Calculations on LaAuPH (P3m1) with DFT-PBEsol yield a cell volume per atom of 17 A^3/atom. With DFT-r2SCAN, we obtain for a Fe-for-Mn substitution in orthorhombic Au3Cu4Mn (Pmma, #51) (1 of 4 replaced) a lattice parameter a of 8.864 Å, a b lattice parameter of 5.582 Å, a c-axis length of 4.590 Å, a ⟨dNN⟩ (dopant site, 12-fold coordination) of 2.686 Å and a volumetric strain based on volume per atom of -0.468 %. With DFT-PBEsol, we obtain for hexagonal Co3Si (P63/mmc, #194) an average DOS within approximately ±0.4 eV of the Fermi level of 1.347 states/eV per atom. Calculations on MgYSc4 (P4/mmm) with r²SCAN+D3(BJ)+SOC (remark: doubtful: it includes the strain energy of another functional's geometry) yield an enthalpy of formation of 0.0 eV/atom. Calculations on Sr2Pd4CuSi3 (P-4m2) with DFT-r2SCAN yield a lattice parameter a of 4.309 Å and a c-axis length of 9.952 Å. With DFT (LDA), we obtain for cubic InIrRhZn (P-43m, #215) (remark: doubtful: it includes the strain energy of another functional's geometry) an enthalpy of formation of -0.3 eV/atom. With DFT-PBEsol, we obtain for MgAgCl3 (R-3) a theoretical minimum direct band gap of 3.002 eV. Calculations on trigonal Co2La6Rh(11-20) surface (P-31m, #162) (d_slab = 7.0 Å) with DFT-r2SCAN yield a surface energy σ of 0.8 J m⁻². Calculations on monoclinic ordered In0.5Ga0.5S(010) surface (P21/m, #11) (d_slab = 11.0 Å) with DFT-HSE06 yield an IP of 5.2 eV. With WC, we obtain for tetragonal Ga2NbTa2 (P4/mbm, #127) an average DOS within approximately ±0.2 eV of the Fermi level of 0.355 states/eV per atom. With PET-OMat-S+D3(BJ) (machine-learned potential), we obtain for a sheet of GaAlS3 (Cmc21) (1 layer) an enthalpy of formation of -0.9 eV/atom. Calculations on the (010) surface of Zn3SSe2 (Cc) (5.9 Å film) with DFT-PBEsol yield a surface energy σ of 0.5 J m⁻². With DFT (LDA), we obtain for a neutral Cu interstitial in RbSbO2 (C2/c) (32-atom cell) a net magnetic moment of the simulation cell (spin only) of 1 μ_B and a largest on-site spin moment of 0.379 μ_B. With DFT-r2SCAN, we obtain for Pb substituting for Ga (site 2 of 4) in In2Ga4P5As (P3m1) (6.25% Pb) (remark: doubtful) a theoretical maximum bandgap in the neighbourhood of the Fermi energy of 0.339 eV. Calculations on monoclinic SSe2TeTiZr (P2/m, #10) with DFT (LDA) (remark: doubtful: it includes the strain energy of another functional's geometry) yield an alloy formation enthalpy from the P2/m parent compounds ZrTiSe2S2 and ZrTiTe2Se2 of 4.367 meV/atom. With DFT-HSE06, we obtain for a neutral H interstitial in Cd2SeTe (P3m1) (36-atom cell, from the pure elements) (remark: doubtful: it includes the strain energy of another functional's geometry) a defect formation enthalpy ΔHf of 2.0 eV. With DFT-r2SCAN, we obtain for monoclinic BiInPd2Sb (C2/m, #12) a cell volume per atom of 23 A^3/atom. Calculations on Se (C2221) with HSE03 yield a CBM effective mass of 0.74 mₑ. Calculations on a (10-10)-cut slab of CuRh3Ti2 (≈7-Å-thick layer, film plane {211} in the underlying cubic frame) with DFT-PBEsol yield an average DOS within approximately ±0.2 eV of the Fermi level of 0.786 states/eV per atom. Calculations on tetragonal CoGeLaN(100) surface (P4/nmm, #129) (d_slab = 9.6 Å) with v2-sregTM yield a theoretical band-gap energy of 0.0 eV. Calculations on a Ga-for-Al substitution (next to 3 Ag and 9 Al) in trigonal AgAl2Cu (P3m1, #156) (1 of 18 replaced) with DFT-PBEsol yield an average DOS within approximately ±0.4 eV of the Fermi level of 0.299 states/eV per atom. Calculations on CuSbF6 (R-3) with EV93 (remark: doubtful) yield a spin polarization near the Fermi level of -14.34 %. With mBEEF, we obtain for hexagonal BaO3Pd(11-20) surface (P63mc, #186) (d_slab = 11.3 Å) a conduction band minimum below the vacuum level of 3.4 eV. Calculations on an As-for-Te substitution (next to 1 Hg and 3 Zn) in monoclinic HgSTeZn (P2, #3) (1 of 6 replaced) with HSE06+D3(BJ) yield a substitution energy E_sub of 1.4 eV.